Simulation summary

diamond cubic silicon (Fd$\bar{3}$m), carbon substitutional next to a sulfur substitutional (C$_\text{Si}$–S$_\text{Si}$), in its lowest form at each charge | DD-r²SCAN | minimum principal component of the elastic dipole tensor for q = 0 (positive = expansive) -19.0 eV | intermediate eigenvalue of the elastic dipole tensor in charge state 0 (positive for lattice expansion) -19.0 eV | P$_{1}$ in the 0 charge state (elastic dipole principal values ordered P$_{1}$ ≥ P$_{2}$ ≥ P$_{3}$, positive for dilatation of the crystal) 3.5 eV
wurtzite gallium(III) nitride, beryllium on the gallium site next to phosphorus on the nitrogen site (Be$_\text{Ga}$–P$_\text{N}$), in its lowest form at each charge | hybrid DFT (HSE06) (remark: not checked against measurements) | minimum principal component of the elastic dipole tensor for q = 0 (positive = expansive) 5.9 eV | intermediate eigenvalue of the elastic dipole tensor in charge state 0 (positive for lattice expansion) 7.5 eV | P$_{1}$ in the 0 charge state (elastic dipole principal values ordered P$_{1}$ ≥ P$_{2}$ ≥ P$_{3}$, positive for dilatation of the crystal) 8.9 eV
monoclinic hafnium dioxide, indium on the hafnium site next to indium on the hafnium site (In$_\text{Hf}$–In$_\text{Hf}$), in its lowest form at each charge | DD-r²SCAN (remark: not checked against measurements) | minimum principal component of the elastic dipole tensor for q = 0 (positive = expansive) 1.6 eV | intermediate eigenvalue of the elastic dipole tensor in charge state 0 (positive for lattice expansion) 8.8 eV | P$_{1}$ in the 0 charge state (elastic dipole principal values ordered P$_{1}$ ≥ P$_{2}$ ≥ P$_{3}$, positive for dilatation of the crystal) 14.7 eV
body-centered cubic niobium metal, sulfur substitutional (S$_\text{Nb}$) | DFT (r2SCAN) (remark: the same calculation in PBEsol missed its lab check) | lowest principal elastic dipole moment (positive sign: defect expands the lattice) -5.4 eV | intermediate eigenvalue of the elastic dipole tensor (positive for lattice expansion) -5.4 eV | largest principal value of the elastic dipole tensor (positive for lattice expansion) -1.2 eV
beta-gallia, lithium on the gallium site next to tin on the gallium site (Li$_\text{Ga}$–Sn$_\text{Ga}$), in its lowest form at each charge | hybrid DFT (HSE06) (remark: not checked against measurements) | lowest principal value of the defect elastic dipole, q = -1, Fermi energy at the valence-band maximum (expansion positive) 9.0 eV | intermediate principal double-force moment of the defect (elastic dipole, positive = expansive), charge -1, Fermi level at the top of the valence band 9.4 eV | largest eigenvalue of the defect force-dipole tensor at charge -1, with the Fermi level at the valence band edge (positive when the defect expands the lattice) 10.8 eV
β-silicon nitride, aluminum on the silicon site next to carbon on the silicon site (Al$_\text{Si}$–C$_\text{Si}$), in its lowest form at each charge | DD-r²SCAN (remark: the supercell may bias an open shell's anisotropy; not checked against measurements) | minimum principal component of the elastic dipole tensor for q = 0 (positive = expansive) -12.0 eV | intermediate eigenvalue of the elastic dipole tensor in charge state 0 (positive for lattice expansion) -2.9 eV | P$_{1}$ in the 0 charge state (elastic dipole principal values ordered P$_{1}$ ≥ P$_{2}$ ≥ P$_{3}$, positive for dilatation of the crystal) 12.9 eV
cubic boron nitride, gold interstitial (Au$_\text{i}$), in the lowest form on its migration path | DFT (r2SCAN) (remark: not checked against measurements) | lowest principal value of the defect elastic dipole, q = -1, Fermi energy at the valence-band maximum (expansion positive) 45.3 eV | intermediate principal double-force moment of the defect (elastic dipole, positive = expansive), charge -1, Fermi level at the top of the valence band 62.4 eV | largest eigenvalue of the defect force-dipole tensor at charge -1, with the Fermi level at the valence band edge (positive when the defect expands the lattice) 91.7 eV
m-zirconium oxide, calcium on the zirconium site next to tantalum on the zirconium site (Ca$_\text{Zr}$–Ta$_\text{Zr}$), in its lowest form at each charge | DD-r²SCAN (remark: the supercell may bias an open shell's anisotropy; not checked against measurements) | lowest principal value of the defect elastic dipole, q = -2, Fermi energy at the valence-band maximum (expansion positive) 2.7 eV | intermediate principal double-force moment of the defect (elastic dipole, positive = expansive), charge -2, Fermi level at the top of the valence band 5.0 eV | largest eigenvalue of the defect force-dipole tensor at charge -2, with the Fermi level at the valence band edge (positive when the defect expands the lattice) 13.7 eV
4H-silicon carbide, arsenic on the silicon site next to chlorine on the carbon site (As$_\text{Si}$–Cl$_\text{C}$), in its lowest form at each charge | hybrid DFT (HSE06) (remark: not checked against measurements) | lowest principal value of the defect elastic dipole, q = +1, Fermi energy at the valence-band maximum (expansion positive) 21.8 eV | intermediate principal double-force moment of the defect (elastic dipole, positive = expansive), charge +1, Fermi level at the top of the valence band 22.3 eV | largest eigenvalue of the defect force-dipole tensor at charge +1, with the Fermi level at the valence band edge (positive when the defect expands the lattice) 24.6 eV
α-Al2O3 (R-3c), Zn on Al's site next to Zr on Al's site, in its lowest form at each charge | DD-r²SCAN (remark: the supercell may bias an open shell's anisotropy; not checked against measurements) | lowest principal value of the defect elastic dipole, q = +1, Fermi energy at the valence-band maximum (expansion positive) 25.7 eV | intermediate principal double-force moment of the defect (elastic dipole, positive = expansive), charge +1, Fermi level at the top of the valence band 27.7 eV | largest eigenvalue of the defect force-dipole tensor at charge +1, with the Fermi level at the valence band edge (positive when the defect expands the lattice) 30.4 eV
cubic diamond (carbon), oxygen–vacancy pair (O$_\text{C}$–V$_\text{C}$), in its lowest form at each charge | DD-r²SCAN | lowest principal value of the defect elastic dipole, q = +1, Fermi energy at the valence-band maximum (expansion positive) -4.9 eV | intermediate principal double-force moment of the defect (elastic dipole, positive = expansive), charge +1, Fermi level at the top of the valence band 3.9 eV | largest eigenvalue of the defect force-dipole tensor at charge +1, with the Fermi level at the valence band edge (positive when the defect expands the lattice) 9.5 eV
rutile stannic oxide, indium on the tin site next to indium on the tin site (In$_\text{Sn}$–In$_\text{Sn}$), in its lowest form at each charge | DD-r²SCAN (remark: the supercell may bias an open shell's anisotropy; not checked against measurements) | lowest principal value of the defect elastic dipole, q = -1, Fermi energy at the valence-band maximum (expansion positive) 8.4 eV | intermediate principal double-force moment of the defect (elastic dipole, positive = expansive), charge -1, Fermi level at the top of the valence band 16.1 eV | largest eigenvalue of the defect force-dipole tensor at charge -1, with the Fermi level at the valence band edge (positive when the defect expands the lattice) 18.3 eV
rhombohedral lanthanum aluminum oxide (R$\bar{3}$c), nitrogen on the oxygen site next to a vacancy on the aluminum sublattice (N$_\text{O}$–V$_\text{Al}$), in its lowest form at each charge | DFT (r2SCAN) (remark: rough, as the host's stress is far from linear; the pair may not be bound; the supercell may bias an open shell's anisotropy; not checked against measurements) | lowest principal value of the defect elastic dipole, q = -3, Fermi energy at the valence-band maximum (expansion positive) 9.6 eV | intermediate principal double-force moment of the defect (elastic dipole, positive = expansive), charge -3, Fermi level at the top of the valence band 14.5 eV | largest eigenvalue of the defect force-dipole tensor at charge -3, with the Fermi level at the valence band edge (positive when the defect expands the lattice) 17.1 eV
quartz (silicon dioxide) (P3$_{2}$21), germanium on the silicon site next to the hydrogen interstitial (Ge$_\text{Si}$–H$_\text{i}$), in its lowest form at each charge | DD-r²SCAN (remark: not checked against measurements) | lowest principal value of the defect elastic dipole, q = +1, Fermi energy at the valence-band maximum (expansion positive) -1.4 eV | intermediate principal double-force moment of the defect (elastic dipole, positive = expansive), charge +1, Fermi level at the top of the valence band 0.7 eV | largest eigenvalue of the defect force-dipole tensor at charge +1, with the Fermi level at the valence band edge (positive when the defect expands the lattice) 1.4 eV
hafnon (hafnium orthosilicate), yttrium on the hafnium site next to yttrium on the hafnium site (Y$_\text{Hf}$–Y$_\text{Hf}$), in its lowest form at each charge | hybrid DFT (HSE06) (remark: the supercell may bias an open shell's anisotropy; not checked against measurements) | lowest principal value of the defect elastic dipole, q = -1, Fermi energy at the valence-band maximum (expansion positive) 24.9 eV | intermediate principal double-force moment of the defect (elastic dipole, positive = expansive), charge -1, Fermi level at the top of the valence band 26.7 eV | largest eigenvalue of the defect force-dipole tensor at charge -1, with the Fermi level at the valence band edge (positive when the defect expands the lattice) 28.3 eV
wurtzite aluminum nitride (P6$_{3}$mc), hafnium on the aluminum site next to yttrium on the aluminum site (Hf$_\text{Al}$–Y$_\text{Al}$), in its lowest form at each charge | DFT (r2SCAN) (remark: not checked against measurements) | lowest principal value of the defect elastic dipole, q = +1, Fermi energy at the valence-band maximum (expansion positive) 25.3 eV | intermediate principal double-force moment of the defect (elastic dipole, positive = expansive), charge +1, Fermi level at the top of the valence band 27.4 eV | largest eigenvalue of the defect force-dipole tensor at charge +1, with the Fermi level at the valence band edge (positive when the defect expands the lattice) 27.7 eV
bixbyite indium sesquioxide (Ia$\bar{3}$), hafnium on the indium site next to magnesium on the indium site (Hf$_\text{In}$–Mg$_\text{In}$), in its lowest form at each charge | hybrid DFT (HSE06) (remark: the supercell may bias an open shell's anisotropy; not checked against measurements) | lowest principal value of the defect elastic dipole, q = +1, Fermi energy at the valence-band maximum (expansion positive) -6.5 eV | intermediate principal double-force moment of the defect (elastic dipole, positive = expansive), charge +1, Fermi level at the top of the valence band -5.3 eV | largest eigenvalue of the defect force-dipole tensor at charge +1, with the Fermi level at the valence band edge (positive when the defect expands the lattice) -2.5 eV
zinc-blende GaAs (F-43m), N on As's site next to Sn on Ga's site, in its lowest form at each charge | hybrid DFT (HSE06) | lowest principal value of the defect elastic dipole, q = -1, Fermi energy at the valence-band maximum (expansion positive) -10.2 eV | intermediate principal double-force moment of the defect (elastic dipole, positive = expansive), charge -1, Fermi level at the top of the valence band -10.2 eV | largest eigenvalue of the defect force-dipole tensor at charge -1, with the Fermi level at the valence band edge (positive when the defect expands the lattice) 6.3 eV
rock-salt TaC (Fm-3m), Ni on Ta's site next to a vacancy of Ta, in the lowest form on its migration path | RPBE (remark: a rival form or path lies close; not checked against measurements) | lowest principal elastic dipole moment (positive sign: defect expands the lattice) -9.5 eV | intermediate eigenvalue of the elastic dipole tensor (positive for lattice expansion) -5.3 eV | largest principal value of the elastic dipole tensor (positive for lattice expansion) -2.5 eV
zinc-blende indium(III) phosphide, beryllium on the indium site next to oxygen on the phosphorus site (Be$_\text{In}$–O$_\text{P}$), in its lowest form at each charge | hybrid DFT (HSE06) | lowest principal value of the defect elastic dipole, q = +2, Fermi energy at the valence-band maximum (expansion positive) 4.3 eV | intermediate principal double-force moment of the defect (elastic dipole, positive = expansive), charge +2, Fermi level at the top of the valence band 6.5 eV | largest eigenvalue of the defect force-dipole tensor at charge +2, with the Fermi level at the valence band edge (positive when the defect expands the lattice) 10.8 eV
hexagonal lanthanum(III) oxide (P$\bar{3}$m1), calcium on the lanthanum site next to a vacancy on the lanthanum sublattice (Ca$_\text{La}$–V$_\text{La}$), in the lowest form on its migration path | DFT (r2SCAN) (remark: the pair may not be bound; a rival form or path lies close; not checked against measurements) | lowest principal value of the defect elastic dipole, q = -4, Fermi energy at the valence-band maximum (expansion positive) 0.9 eV | intermediate principal double-force moment of the defect (elastic dipole, positive = expansive), charge -4, Fermi level at the top of the valence band 11.8 eV | largest eigenvalue of the defect force-dipole tensor at charge -4, with the Fermi level at the valence band edge (positive when the defect expands the lattice) 12.3 eV
tetragonal germanium oxide, arsenic on the germanium site next to gallium on the germanium site (As$_\text{Ge}$–Ga$_\text{Ge}$), in its lowest form at each charge | hybrid DFT (HSE06) (remark: not checked against measurements) | minimum principal component of the elastic dipole tensor for q = 0 (positive = expansive) 2.1 eV | intermediate eigenvalue of the elastic dipole tensor in charge state 0 (positive for lattice expansion) 2.3 eV | P$_{1}$ in the 0 charge state (elastic dipole principal values ordered P$_{1}$ ≥ P$_{2}$ ≥ P$_{3}$, positive for dilatation of the crystal) 2.7 eV
CuAu-I ordered In$_{0.5}$Ga$_{0.5}$As (P$\bar{4}$m2), cadmium on the gallium site (Cd$_\text{Ga}$), an ordered alloy, in its lowest form at each charge | DFT (r2SCAN) (remark: not checked against measurements) | lowest principal value of the defect elastic dipole, q = -1, Fermi energy at the valence-band maximum (expansion positive) 3.4 eV | intermediate principal double-force moment of the defect (elastic dipole, positive = expansive), charge -1, Fermi level at the top of the valence band 3.4 eV | largest eigenvalue of the defect force-dipole tensor at charge -1, with the Fermi level at the valence band edge (positive when the defect expands the lattice) 5.0 eV
ZrSiO4 (I41/amd), N on O's site next to Y on Zr's site, in its lowest form at each charge | DFT (r2SCAN) (remark: the pair may not be bound; the supercell may bias an open shell's anisotropy; not checked against measurements) | lowest principal value of the defect elastic dipole, q = -1, Fermi energy at the valence-band maximum (expansion positive) 12.9 eV | intermediate principal double-force moment of the defect (elastic dipole, positive = expansive), charge -1, Fermi level at the top of the valence band 15.4 eV | largest eigenvalue of the defect force-dipole tensor at charge -1, with the Fermi level at the valence band edge (positive when the defect expands the lattice) 18.2 eV